Simulation summary

Formula & Symmetry & System & Method & Remark & Static permittivity \\
\hline
CsRbBr$_2$F$_2$ & #107 & pressurized to 1 GPa & DFT-PBEsol & - & 9 \\
CsInO$_2$ & #166 & - & DFT-PBEsol & - & 15 \\
SrZnB$_2$O$_5$ & #5 & - & DFT-r2SCAN & - & 8 \\
CsRbOsO$_2$F$_4$ & #8 & - & DFT-PBEsol & doubtful & 10 \\
CaBr2 & Fm-3m & - & r²SCAN+D3(BJ)-ATM & - & 10 \\
Ga$_4$AlP$_4$As & #44 & (010) biaxial strain, ε$_∥$ = +1.6%, ε$_⊥$ = 0 & DFT-r2SCAN & - & 12 \\
Ba$_4$As$_2$HBr & #166 & under biaxial strain of +3% in the (0001) plane & DFT-PBEsol & - & 20 \\
alpha-YSF & P4/nmm & - & DFT-r2SCAN & - & 16 \\
LiAgB2Te4 & I-4 & - & DFT-PBEsol & - & 11 \\
RbNa$_4$CuO$_2$Se & #123 & - & DFT-r2SCAN & - & 9 \\
Rb$_4$Pd$_2$Se$_3$S & #8 & - & DFT-r2SCAN & - & 9 \\
LiCu$_2$VS$_4$ & #111 & - & DFT-PBEsol & doubtful & 6 \\